First-principles data

We ran LDA on ReB3 in R-3m and found that its density of states within about 0.2 eV of the Fermi level is 0.334 states/eV per atom.

When SrPtAl2 in P2_1/m, #11 is calculated with PBEsol, the formation energy is -0.80 eV/atom.

When YAu4Ga in Cmmm, #65 is calculated with LDA (remark: doubtful: it includes the strain energy of another functional's geometry), the formation energy is -0.49 eV/atom.

We ran MN12-L on Hf4PtPd in P4/mmm, #123 (+1.5% isotropic strain within the (001) plane) and found that its computed band gap is 0.00 eV.

We ran HSE06 on Ba2Al2O5 in P4/mmm, #123 and found that its volume is 13.2 Å³/atom.

We ran WC on PtCu6Pb in P-6m2, #187 (remark: doubtful: the k-mesh, or the interpolation on it, may be too coarse) and found that its density of states within about 0.2 eV of the Fermi level is 0.248 states/eV per atom.

When BeHg2SeTe2 in Imm2, #44 is calculated with SevenNet-0+D3(BJ) (machine-learned potential) (remark: doubtful: it relaxed to a cell whose proportions differ from the given one's by over 8%; without LO-TO splitting), the highest zone-center phonon frequency is 451 cm-1.

When Mo3WTi2C6 in P-3m1, #164 is calculated with WC, the density of states within about 0.4 eV of the Fermi level is 0.463 states/eV per atom.

When ordered Mg0.2Zn0.8O in Immm, #71 (+2% isotropic strain within the (001) plane) is calculated with PBEsol, the volume is 9.9 Å³/atom.

We ran HSE06 on Ti4RuPd in P4/mmm (remark: doubtful: it includes the strain energy of another functional's geometry) and found that its formation energy is -0.58 eV/atom.

We ran N12 on MnFePt2Ni4 in P-4m2, #115 and found that its density of states within about 0.4 eV of the Fermi level is 1.322 states/eV per atom, its spin polarisation near the Fermi level is -14.21 % and its largest spin moment on one atom is 3.219 μB.

We ran HSE06 on ZnIn2SnO6 in R3, #146 and found that its formation energy is -1.63 eV/atom.